Simulation summary

compound  symmetry  system  observed  method  result
Sb4O7  P-1  -  -  r2SCAN  mass density 6.078 g/cm^3; mean nearest-neighbour (NN) spacing 1.985 angstrom; a 6.633 angstrom; lattice parameter b 7.396 angstrom; c-axis lattice parameter 7.426 angstrom; average Sb-site bond length (first coordination sphere) 2.209 angstrom
TaWTi  Amm2  -  -  r2SCAN  mass density 13.61 g/cm^3; mean nearest-neighbour (NN) spacing 2.762 angstrom; a 3.229 angstrom; lattice parameter b 4.554 angstrom; c-axis lattice parameter 13.70 angstrom; mean Ti-site bond distance (CN = 8) 2.817 angstrom
Cs2K2GaI5  C2  -  -  PBEsol  mass density 3.728 g/cm^3; mean nearest-neighbour (NN) spacing 3.376 angstrom; a 15.85 angstrom; lattice parameter b 7.336 angstrom; c-axis lattice parameter 11.25 angstrom; β angle of the conventional unit cell 134.4 degrees
NaCdSb  P6_3/mmc  -  -  HSE06  mass density 4.964 g/cm^3; mean nearest-neighbour (NN) spacing 3.017 angstrom; a 4.797 angstrom; mean Na-site bond distance (CN = 12) 3.511 angstrom
ordered Ta0.5Nb0.5Ru2Ir  I4/mmm  -  -  r2SCAN  mass density 15.11 g/cm^3; mean nearest-neighbour (NN) spacing 2.742 angstrom; a 5.485 angstrom; c-axis lattice parameter 7.765 angstrom; mean Ir-site bond distance (CN = 12) 2.743 angstrom
Ti3Se2S4  C2/m  -  -  r2SCAN+D3(BJ)  mass density 3.951 g/cm^3; mean nearest-neighbour (NN) spacing 2.436 angstrom; a 5.969 angstrom; lattice parameter b 10.34 angstrom; c-axis lattice parameter 5.854 angstrom; β angle of the conventional unit cell 90.71 degrees
BaScAgTe3  Cmcm  -  -  r2SCAN  mass density 6.011 g/cm^3; mean nearest-neighbour (NN) spacing 2.924 angstrom; a 4.441 angstrom; lattice parameter b 14.92 angstrom; c-axis lattice parameter 11.22 angstrom; mean separation ⟨d⟩ between tellurium and its 3 closest neighbors 2.906 angstrom
CuNiCo4  F-43m  -  -  r2SCAN  mass density 8.578 g/cm^3; mean nearest-neighbour (NN) spacing 2.434 angstrom; a 6.520 angstrom; mean Cu-site bond distance (CN = 16) 2.733 angstrom
Cd3MoN4  Pmn21  -  -  r2SCAN  mass density 6.667 g/cm^3; mean nearest-neighbour (NN) spacing 2.007 angstrom; a 6.981 angstrom; lattice parameter b 6.068 angstrom; c-axis lattice parameter 5.752 angstrom; mean Cd-site bond distance (CN = 4) 2.255 angstrom
Ba2La2AgAuSe2Te4  Amm2  -  -  PBEsol  mass density 6.916 g/cm^3; mean nearest-neighbour (NN) spacing 2.852 angstrom; a 11.12 angstrom; lattice parameter b 4.474 angstrom; c-axis lattice parameter 14.72 angstrom; mean La-site bond distance (CN = 10) 3.315 angstrom
InAl4As3Bi2  Imm2  -  -  r2SCAN  mass density 5.249 g/cm^3; mean nearest-neighbour (NN) spacing 2.579 angstrom; a 4.264 angstrom; lattice parameter b 4.265 angstrom; c-axis lattice parameter 30.11 angstrom; mean Bi-site bond distance (CN = 4) 2.700 angstrom
B2 RhAl  Pm-3m  -  density = 8.1 g/cm³ (X-ray), a = 2.98 Å (CsCl type)  PBEsol  mass density 8.211 g/cm^3; mean nearest-neighbour (NN) spacing 2.574 angstrom; a 2.973 angstrom; mean Al-site bond distance (CN = 8) 2.574 angstrom
Hf3TiRh4P4  P-43m  -  -  HSE06  mass density 9.208 g/cm^3; mean nearest-neighbour (NN) spacing 2.517 angstrom; a 5.865 angstrom; mean P-site bond distance (CN = 4) 2.540 angstrom
PdAl2  Fm-3m  +3.6% (001) biaxial strain  -  r2SCAN  mass density 5.023 g/cm^3; mean nearest-neighbour (NN) spacing 2.585 angstrom; shortest Pd nearest-neighbour distance 2.585 angstrom; d_max from Pd to its first coordination shell 2.585 angstrom; ε⊥ (normal to the (001) plane) -3.901 %
Cd4S2SeTe  R3m  -  -  r2SCAN  mass density 5.241 g/cm^3; mean nearest-neighbour (NN) spacing 2.605 angstrom; a 4.318 angstrom; c-axis lattice parameter 42.41 angstrom; mean Cd-site bond distance (CN = 4) 2.651 angstrom
TaV3C2N2  P3m1  -  -  PBEsol  mass density 8.539 g/cm^3; mean nearest-neighbour (NN) spacing 2.095 angstrom; a 2.856 angstrom; c-axis lattice parameter 10.62 angstrom; mean V-site bond distance (CN = 6) 2.085 angstrom